Calculated properties

compound & space group & case & theory & remark & result \\
\hline
Cs$_{4}$MnAs$_{2}$Cl$_{12}$ & R$\bar{3}$m & - & DFT (PBEsol) & - & compression modulus 17 GPa \\
tantalum niobium nitride (TaNb$_{3}$N$_{4}$) & P$\bar{6}$m2 & +0.75% [0001] uniaxial strain & DFT (PBEsol) & doubtful & density of states N(E) averaged over approximately E$_{F}$ ± 0.2 eV 0.086 states/eV per atom \\
CsRbCu$_{2}$Hf$_{2}$N$_{4}$ & I$\bar{4}$2m & (001) plane strained biaxially by +1% & DFT (PBE) & - & E(ε) − E(0) 2.433 meV/atom; mean in-plane normal stress in the tension-positive convention 2.067 GPa \\
SnSi$_{4}$C$_{2}$Ge$_{3}$ & Cm & -2% [001] uniaxial strain & GFN1-xTB (tight binding) & - & mean atomic volume 18 Å³/atom \\
WV$_{3}$Se$_{2}$Te$_{6}$ & P3m1 & - & LAK & - & computed E$_{gap}$ 0.0 eV \\
WO3 & P4/nmm & -1.6% biaxial strain in the (001) plane & DFT-LDA & without LO-TO splitting & highest optical phonon frequency at Γ 1119 cm⁻¹ \\
iron gallium boride (Fe$_{2}$GaB$_{2}$) & Cmmm & - & MACE-MPA-0 (machine-learned potential) & - & shear modulus (VRH average) 101.7 GPa; VRH Young's modulus 256.8 GPa; VRH Poisson's ratio 0.263; polycrystalline longitudinal sound velocity 6.488 km s⁻¹; isotropic aggregate V$_{S}$ 3.680 km s⁻¹; Debye temperature derived from elastic moduli 586.1 K \\
Zr$_{2}$SSe$_{2}$Te & P3m1 & lattice fixed to that of Mo$_{2}$SSe$_{2}$Te & PBE+D3(BJ) & - & density of states N(E) averaged over approximately E$_{F}$ ± 0.2 eV 0.633 states/eV per atom \\
Al3PBiSb & P3m1 & - & DFT (PBE) & - & mean atomic volume 28 Å³/atom \\
strontium bismuth tantalum oxide (Sr$_{2}$BiTaO$_{6}$) & Amm2 & - & DFT (PBEsol) & - & mean atomic volume 16 Å³/atom \\
zirconium platinum silicide (ZrPtSi) & F$\bar{4}$3m & lattice fixed to that of TiPtSi & DFT (PBEsol) & - & computed minimum direct energy gap 1.925 eV \\
copper aluminum gallium oxide (Cu$_{2}$AlGaO$_{4}$) & Imm2 & (001) plane strained biaxially by +1% & DFT-LDA & doubtful & hole conductivity effective mass (directional harmonic mean) 6.308 m₀ \\